Computed values

## tetragonal Sr₂PdIn₈ (P4/mmm)
r²SCAN results
interband ε2 (3 eV): 6.5
interband ε2 (5 eV): 4.1

## tetragonal CaScAu₄ (P4/mmm)
r²SCAN results
interband ε2 (3 eV): 8.7
interband ε2 (5 eV): 10

## tetragonal NbMo₈ (I4/mmm)
r²SCAN results
interband ε2 (0.5 eV): 44
interband ε2 (0.75 eV): 25
interband ε2 (1 eV): 25
interband ε2 (1.25 eV): 25
interband ε2 (1.5 eV): 31
interband ε2 (2 eV): 29

## tetragonal Ba₂Sc₂Bi₂S (I4/mmm)
r2SCAN+rVV10 results
interband ε2 (3 eV): 9.9
interband ε2 (5 eV): 6.5

## tetragonal Zr₆IrPt (I4/mmm)
r²SCAN results
interband ε2 (3 eV): 12
interband ε2 (5 eV): 10

## La3Rh2Cu4 (C2/m)
r²SCAN results
interband ε2 (3 eV): 14
interband ε2 (5 eV): 5.8

## cubic ScCoRuGe (F4̄3m)
r²SCAN results
interband ε2 (3 eV): 18
interband ε2 (5 eV): 14

## tetragonal ZrCoIn₅ (P4/mmm)
r²SCAN results
interband ε2 (0.5 eV): 23
interband ε2 (0.75 eV): 25
interband ε2 (1 eV): 27
interband ε2 (1.25 eV): 27
interband ε2 (1.5 eV): 24
interband ε2 (2 eV): 22

## monoclinic Au₅Zn₂Ga₂ (C2/m)
r²SCAN results
interband ε2 (0.5 eV): 123
interband ε2 (0.75 eV): 68
interband ε2 (1 eV): 42
interband ε2 (1.25 eV): 30
interband ε2 (1.5 eV): 22
interband ε2 (2 eV): 18

## RhPtBi2 (Pm)
r²SCAN results
interband ε2 (0.5 eV): 65
interband ε2 (0.75 eV): 56
interband ε2 (1 eV): 50
interband ε2 (1.25 eV): 44
interband ε2 (1.5 eV): 37
interband ε2 (2 eV): 27

## orthorhombic Cu₄AgZn₂ (Immm)
r²SCAN results
interband ε2 (3 eV): 9.2
interband ε2 (5 eV): 5.1

## tetragonal CuHg₂GaSe₄ (I4̄)
r2SCAN+rVV10 results
interband ε2 (3 eV): 5.6
interband ε2 (5 eV): 8.2